With GGA-PBEsol, we obtain for the (101) surface of MnFe2Ni3 [P4/nmm] (9.9 Å film) a net magnetization of 1.69 μB per atom.

Calculations on a slab model of the (110) surface of InCu2Gd (with a thickness of about 9 Å) with GGA-PBEsol yield a net magnetization of 1.80 μB per atom.

Calculations on NiCoFe6 [P4/mmm] with GAM yield a net magnetization of 2.37 μB per atom.

Calculations on KGeVCl6 [P312] with DFT-LDA yield a net magnetization of 0.22 μB per atom.